NbMoSe$_4$, neutral Se vacancy defect (Vac$_{\mathrm{Se}}$) (next to 2 Mo and 1 Nb) in a sheet, 36-atom cell, from the pure elements by r²SCAN+D3(BJ)-ATM → energy of formation 2.6 eV
Zr$_2$VN$_2$ (110) [C2/m, No. 12], 8.2 Å film by PBEsol+DMFT → maximum dynamically screened moment of a d shell in the paramagnetic state 0.283 μ_B, largest unscreened (instantaneous) d-shell local moment 1.794 μ_B, quasiparticle mass enhancement factor m*/m$_b$ 1.152
Bi$_6$MoO$_{12}$ [R-3, No. 148] by DFT (PBEsol) → single-crystal elastic constant C13 57.28 GPa, single-crystal elastic constant C33 207.3 GPa, single-crystal elastic constant C44 29.21 GPa, ν$_{VRH}$ 0.344
Ag2Ti2HfS6 [P-31m] by PBEsol+DMFT → maximum dynamically screened moment of a d shell in the paramagnetic state 0.418 μ_B, largest unscreened (instantaneous) d-shell local moment 1.538 μ_B
Nb$_2$CN [P-6m2, No. 187], neutral Nb vacancy defect (Vac$_{\mathrm{Nb}}$) (next to 6 N), 32-atom cell, from the pure elements by HSE06 hybrid DFT (remark: doubtful: it includes the strain energy of another functional's geometry) → energy of formation 3.7 eV
A15 Mo$_3$Pt by rev-vdW-DF2 → density of states within about 0.4 eV of the Fermi energy 1.002 states/eV per atom
Ti$_{10}$PtSb$_5$ [I422, No. 97], neutral Ti vacancy defect (Vac$_{\mathrm{Ti}}$) (15-fold site), 32-atom cell, from the pure elements by HSE06 hybrid DFT (remark: doubtful: it includes the strain energy of another functional's geometry) → energy of formation 2.1 eV
LiLaSn$_2$ (001) [Cmcm, No. 63], 11.3 Å film by DFT (PBEsol) → workfunction 3.8 eV
Ba$_7$Al$_{10}$ [R-3m, No. 166], Ge at the Al position (Ge$_{\mathrm{Al}}$) (site 2 of 3), 1 in 20 by PET-OMAD-S (machine-learned potential) → ΔE$_{sub}$ -0.8 eV
RbTlO (010) [C2/m, No. 12], 11.0 Å film by WC → CBM depth below vacuum 1.6 eV
LN-type ZnTiO$_3$, Bi at the Ti position (Bi$_{\mathrm{Ti}}$), 1 in 8 by DFT (PBEsol) → ΔE$_{sub}$ 7.2 eV
KSe [P-62m] by DFT (PBEsol) → calculated largest eigenvalue gap in the neighborhood of the Fermi level 0.567 eV, calculated HOMO-LUMO energy gap ΔE$_{HL}$ 0.567 eV
LaAu2ZnAl2 [P-3m1], (11-20) surface, 6.6 Å film by DFT (PBEsol) → density of states within about 0.2 eV of the Fermi energy 0.639 states/eV per atom
EuAl$_2$Ge$_2$ (11-20) [P-3m1, No. 164], 4.2 Å film by HSE06 hybrid DFT → VBM depth below vacuum 4.3 eV
CaSnF$_6$ (001) [Fm-3m, No. 225], 8.4 Å film by HSE12s → calculated band-gap energy 8.2 eV
ScNi$_9$In$_2$ [R-3m, No. 166], Lu at the Sc position (Lu$_{\mathrm{Sc}}$), 1 in 4 by r2SCAN meta-GGA → density of states within about 0.4 eV of the Fermi energy 0.927 states/eV per atom, spin polarisation in the vicinity of the Fermi level -39.95 %, cell spin magnetic moment 12.5 μ_B, highest spin moment of any atom 0.474 μ_B
Zr$_2$Ir$_3$PtSi$_4$ [C222, No. 21], Hf at the Zr position (Hf$_{\mathrm{Zr}}$), 1 in 6 by HSE12s → density of states within about 0.4 eV of the Fermi energy 0.274 states/eV per atom
Nb$_2$CoSi$_2$ (100) [C2/m, No. 12], 8.4 Å film by r2SCAN meta-GGA → average nearest-neighbor distance ⟨d$_{NN}$⟩ 2.406 angstrom, slab thickness between the outermost nuclei 7.939 angstrom, shortest interatomic distance 2.172 angstrom
CdHg$_4$SSe$_4$ (010) [Imm2, No. 44], 4.3 Å film by DFT (PBEsol) → VBM depth below vacuum 5.4 eV
MgZnSe$_2$ (100) [Pmn2$_1$, No. 31], 4.1 Å film by r2SCAN meta-GGA → surface formation energy 0.4 J m⁻²
KOsOCl$_4$ [C2/m, No. 12], free-standing 2D crystal, 1 layer by r2SCAN meta-GGA → workfunction 6.9 eV
Ti$_2$PSe$_2$ [R-3m, No. 166] by r²SCAN+D3(BJ) → density of states within about 0.2 eV of the Fermi energy 0.400 states/eV per atom
In$_2$CuMnS$_4$ [I-42m, No. 121], Re at the Mn position (Re$_{\mathrm{Mn}}$), 1 in 4 by PBEsol+DMFT → maximum dynamically screened moment of a d shell in the paramagnetic state 4.404 μ_B, largest unscreened (instantaneous) d-shell local moment 4.458 μ_B
NiTeO [P4/nmm, No. 129], Al at the Ni position (Al$_{\mathrm{Ni}}$), 1 in 8 by DFT (PBEsol) → ΔE$_{sub}$ -3.9 eV